{"formula": "gas-phase reaction [Y(NEt2)3]2 → 2 Y(NEt2)3", "xc": "ωB97M(2)//PBE0-D3(BJ)", "remark": "not checked against measurements", "dissociation enthalpy at 298 K [kJ/mol]": 221.6}
{"formula": "the gas-phase reaction Cu3I3 → 3 CuI", "xc": "RPBE//PBE0-D3(BJ)", "remark": "not checked against measurements", "dissociation enthalpy at 298 K [kJ/mol]": 436.1}
{"formula": "the gas-phase reaction [GaH2(NEtMe)]2 → 2 GaH2(NEtMe)", "xc": "r2SCAN-D4//PBE0-D3(BJ)", "remark": "not checked against measurements", "dissociation enthalpy at 298 K [kJ/mol]": 187.7}
{"formula": "gas-phase reaction [InH2Et]2 → 2 InH2Et", "xc": "ωB97M-V//PBE0-D3(BJ)", "remark": "not checked against measurements", "dissociation enthalpy at 298 K [kJ/mol]": 99.1, "Gibbs energy of reaction at 298 K and 1 bar [kJ/mol]": 42, "Gibbs energy of reaction at 500 K and 1 bar [kJ/mol]": 0.0, "Gibbs energy of reaction at 700 K and 1 bar [kJ/mol]": -41}
{"formula": "the gas-phase reaction [GaMeCl2]2 → 2 GaMeCl2", "xc": "PBE0-D3(BJ)", "dissociation enthalpy at 298 K [kJ/mol]": 101.9, "reaction entropy at 298 K and 1 bar [J/(mol K)]": 186}
{"formula": "gas-phase reaction [VF4]2 → 2 VF4", "xc": "PBE0-D3(BJ)", "remark": "not checked against measurements; a ground state's spin is unsure", "dissociation enthalpy at 298 K [kJ/mol]": 35.5, "reaction entropy at 298 K and 1 bar [J/(mol K)]": 188}
{"formula": "the gas-phase reaction [Cd(NEt2)2]2 → 2 Cd(NEt2)2", "xc": "PBE0-D3(BJ)", "remark": "not checked against measurements", "dissociation enthalpy at 298 K [kJ/mol]": 132.1, "reaction entropy at 298 K and 1 bar [J/(mol K)]": 235}
{"formula": "gas-phase reaction [BMe2Cl]2 → 2 BMe2Cl", "xc": "CCSD(T)//PBE0-D3(BJ)", "remark": "not checked against measurements; the dimer is a loose pair", "dissociation enthalpy at 298 K [kJ/mol]": 12.1}
{"formula": "gas-phase reaction [Be(OH)2]2 → 2 Be(OH)2", "xc": "CCSD(T)//PBE0-D3(BJ)", "remark": "not checked against measurements", "dissociation enthalpy at 298 K [kJ/mol]": 218.8}
{"formula": "gas-phase reaction Cu4Cl4 → 4 CuCl", "xc": "ωB97M(2)//PBE0-D3(BJ)", "remark": "not checked against measurements", "dissociation enthalpy at 298 K [kJ/mol]": 822.2}
{"formula": "gas-phase reaction [Zn(NHMe)2]2 → 2 Zn(NHMe)2", "xc": "r2SCAN-D4//PBE0-D3(BJ)", "remark": "not checked against measurements", "dissociation enthalpy at 298 K [kJ/mol]": 147.3}
{"formula": "gas-phase reaction [B(vinyl)3]2 → 2 B(vinyl)3", "xc": "CCSD(T)//PBE0-D3(BJ)", "remark": "not checked against measurements; the dimer is a loose pair", "dissociation enthalpy at 298 K [kJ/mol]": 16.0}
{"formula": "gas-phase reaction [Ti(OMe)4]2 → 2 Ti(OMe)4", "xc": "ωB97M-V//PBE0-D3(BJ)", "remark": "not checked against measurements", "dissociation enthalpy at 298 K [kJ/mol]": 106.8, "Gibbs energy of reaction at 298 K and 1 bar [kJ/mol]": 35, "Gibbs energy of reaction at 500 K and 1 bar [kJ/mol]": -8, "Gibbs energy of reaction at 700 K and 1 bar [kJ/mol]": -47}
{"formula": "gas-phase reaction Mo2Br8 → 2 MoBr4", "xc": "PBE0-D3(BJ)", "remark": "not checked against measurements; a ground state's spin is unsure", "dissociation enthalpy at 298 K [kJ/mol]": 47.5, "reaction entropy at 298 K and 1 bar [J/(mol K)]": 167}
{"formula": "the gas-phase reaction Al2(CH3CH2CH2CH2)2(CH3)4 → 2 Al(CH3CH2CH2CH2)(CH3)2", "xc": "rev-vdW-DF2//PBE0-D3(BJ)", "remark": "not checked against measurements", "dissociation enthalpy at 298 K [kJ/mol]": 75.7}
{"formula": "gas-phase reaction [CdMe2]2 → 2 CdMe2", "xc": "CCSD(T)//PBE0-D3(BJ)", "remark": "not checked against measurements; the dimer is a loose pair", "dissociation enthalpy at 298 K [kJ/mol]": 11.5}
{"formula": "gas-phase reaction [Al(vinyl)3]2 → 2 Al(vinyl)3", "xc": "ωB97M-V//PBE0-D3(BJ)", "remark": "not checked against measurements", "dissociation enthalpy at 298 K [kJ/mol]": 98.6, "Gibbs energy of reaction at 298 K and 1 bar [kJ/mol]": 47, "Gibbs energy of reaction at 500 K and 1 bar [kJ/mol]": 12, "Gibbs energy of reaction at 700 K and 1 bar [kJ/mol]": -22}
{"formula": "gas-phase reaction [GaEtCl2]2 → 2 GaEtCl2", "xc": "PBE0-D3(BJ)", "dissociation enthalpy at 298 K [kJ/mol]": 108.2, "reaction entropy at 298 K and 1 bar [J/(mol K)]": 199}
{"formula": "the gas-phase reaction [InH2I]2 → 2 InH2I", "xc": "ωB97M(2)//PBE0-D3(BJ)", "remark": "not checked against measurements", "dissociation enthalpy at 298 K [kJ/mol]": 111.1}
{"formula": "gas-phase reaction [NbEt5]2 → 2 NbEt5", "xc": "ωB97M-V//PBE0-D3(BJ)", "remark": "not checked against measurements; the dimer is a loose pair", "dissociation enthalpy at 298 K [kJ/mol]": 25.6, "Gibbs energy of reaction at 298 K and 1 bar [kJ/mol]": -30, "Gibbs energy of reaction at 500 K and 1 bar [kJ/mol]": -73, "Gibbs energy of reaction at 700 K and 1 bar [kJ/mol]": -116}
{"formula": "gas-phase reaction [Mo(NH2)4]2 → 2 Mo(NH2)4", "xc": "ωB97M-V//PBE0-D3(BJ)", "remark": "not checked against measurements; the functionals disagree widely; spin-contaminated", "dissociation enthalpy at 298 K [kJ/mol]": 168.5, "Gibbs energy of reaction at 298 K and 1 bar [kJ/mol]": 104, "Gibbs energy of reaction at 500 K and 1 bar [kJ/mol]": 60, "Gibbs energy of reaction at 700 K and 1 bar [kJ/mol]": 18}
{"formula": "gas-phase reaction [InH2(NEt2)]2 → 2 InH2(NEt2)", "xc": "ωB97M-V//PBE0-D3(BJ)", "remark": "not checked against measurements", "dissociation enthalpy at 298 K [kJ/mol]": 208.1, "Gibbs energy of reaction at 298 K and 1 bar [kJ/mol]": 140, "Gibbs energy of reaction at 500 K and 1 bar [kJ/mol]": 93, "Gibbs energy of reaction at 700 K and 1 bar [kJ/mol]": 48}
{"formula": "the gas-phase reaction [In(SH)3]2 → 2 In(SH)3", "xc": "ωB97M(2)//PBE0-D3(BJ)", "remark": "not checked against measurements", "dissociation enthalpy at 298 K [kJ/mol]": 117.3}
{"formula": "gas-phase reaction [Hf(iPr)4]2 → 2 Hf(iPr)4", "xc": "ωB97M-V//PBE0-D3(BJ)", "remark": "not checked against measurements; the dimer is a loose pair", "dissociation enthalpy at 298 K [kJ/mol]": 34.8, "Gibbs energy of reaction at 298 K and 1 bar [kJ/mol]": -28, "Gibbs energy of reaction at 500 K and 1 bar [kJ/mol]": -73, "Gibbs energy of reaction at 700 K and 1 bar [kJ/mol]": -117}
{"formula": "gas-phase reaction [Zn(OMe)2]2 → 2 Zn(OMe)2", "xc": "r2SCAN-D4//PBE0-D3(BJ)", "remark": "not checked against measurements", "dissociation enthalpy at 298 K [kJ/mol]": 162.2}
{"formula": "gas-phase reaction [PbI2]2 → 2 PbI2", "xc": "ωB97M(2)//PBE0-D3(BJ)", "remark": "not checked against measurements", "dissociation enthalpy at 298 K [kJ/mol]": 117.4}
{"formula": "gas-phase reaction [BMe2(NH2)]2 → 2 BMe2(NH2)", "xc": "r2SCAN-D4//PBE0-D3(BJ)", "remark": "not checked against measurements", "dissociation enthalpy at 298 K [kJ/mol]": 41.7}
{"formula": "gas-phase reaction [Ag(NEt2)]2 → 2 Ag(NEt2)", "xc": "r2SCAN-D4//PBE0-D3(BJ)", "remark": "not checked against measurements", "dissociation enthalpy at 298 K [kJ/mol]": 192.7}
{"formula": "gas-phase reaction Ti2I8 → 2 TiI4", "xc": "r2SCAN+rVV10//PBE0-D3(BJ)", "remark": "not checked against measurements", "dissociation enthalpy at 298 K [kJ/mol]": 14.0}
{"formula": "gas-phase reaction [BeI2]2 → 2 BeI2", "xc": "r2SCAN-D4//PBE0-D3(BJ)", "remark": "not checked against measurements", "dissociation enthalpy at 298 K [kJ/mol]": 89.5}
{"formula": "gas-phase reaction [CdBr2]2 → 2 CdBr2", "xc": "ωB97M(2)//PBE0-D3(BJ)", "remark": "not checked against measurements", "dissociation enthalpy at 298 K [kJ/mol]": 89.8}
{"formula": "gas-phase reaction [IrCl(cod)]2 → 2 IrCl(cod)", "case": "cod: 1,5-cyclooctadiene", "xc": "ωB97M-V//PBE0-D3(BJ)", "remark": "not checked against measurements", "dissociation enthalpy at 298 K [kJ/mol]": 250.6, "Gibbs energy of reaction at 298 K and 1 bar [kJ/mol]": 185, "Gibbs energy of reaction at 500 K and 1 bar [kJ/mol]": 138, "Gibbs energy of reaction at 700 K and 1 bar [kJ/mol]": 91}